Hf2NbCN2 [I4mm, tetragonal]
functional: r²SCAN
remark: doubtful: it includes the strain energy of another functional's geometry
formation energy: -1.5 eV per atom

Ga3N2As [I-4m2, tetragonal]
functional: SevenNet-l3i5 (machine-learned potential)
remark: doubtful: it relaxed to a cell whose proportions differ from the given one's by over 8%
formation energy: -0.2 eV per atom

Cs2SnBr3I3 [Fmm2, orthorhombic]
functional: PBEsol
formation energy: -1.3 eV per atom

CaBe2Ge2-type SrPt2As2
functional: revPBE
remark: doubtful: it includes the strain energy of another functional's geometry
formation energy: -0.7 eV per atom

potassium lithium gold oxide KLi2AuO2 [P1, triclinic]
functional: r²SCAN
remark: doubtful: it includes the strain energy of another functional's geometry
formation energy: -1.3 eV per atom

zirconium titanium platinum silicide Zr2Ti2Pt3Si5 [C2, monoclinic]
functional: RPBE
remark: doubtful: it includes the strain energy of another functional's geometry
formation energy: -0.5 eV per atom

In3Ga2AsSb4 [R3m, rhombohedral]
functional: PBE+D4
remark: doubtful: it includes the strain energy of another functional's geometry
formation energy: -0.1 eV per atom

indium telluride InTe, two-dimensional crystal
functional: r²SCAN
formation energy: -0.5 eV per atom

lithium tungsten oxide Li2WO4 [Fd-3m, cubic]
functional: PBEsol
formation energy: -2.3 eV per atom
expt.: Li2WO4 (hexagonal, R-3): formation enthalpy = -1603.7 kJ/mol (298 K)

W2Re2SeTe7 [Pm, monoclinic]
functional: PET-MAD-S 1.6 (machine-learned potential)
remark: doubtful: it includes the strain energy of another functional's geometry
formation energy: -0.1 eV per atom

ferroelectric LiTaO3, Cc input geometry
functional: revPBE
formation energy: -2.5 eV per atom
expt.: formation enthalpy = -1419.2 kJ/mol (hexagonal, 298 K)

Fe-Co compound Fe7Co [Im-3m, cubic]
functional: r²SCAN
remark: doubtful: it includes the strain energy of another functional's geometry
formation energy: 0.0 eV per atom

Au2InSb [P21/m]
functional: r²SCAN
remark: doubtful: it includes the strain energy of another functional's geometry
formation energy: -0.1 eV per atom

cadmium indium gallium oxide Cd2InGaO5 [P63/mmc, hexagonal]
functional: LDA
remark: doubtful: it includes the strain energy of another functional's geometry
formation energy: -1.5 eV per atom

K2ReCl3Br3 [R3m, rhombohedral]
functional: r²SCAN
remark: doubtful: it includes the strain energy of another functional's geometry
formation energy: -1.4 eV per atom

palladium nickel germanide PdNiGe [P3m1, trigonal]
functional: MACE-MPA-0 (machine-learned potential)
formation energy: -0.3 eV per atom